* Ni6 Si4 Sr1 [No. 187]: r²SCAN elastic modulus c11 252 GPa, elastic modulus c12 125 GPa, elastic modulus c13 114 GPa, elastic modulus c33 257 GPa, elastic modulus c44 77.9 GPa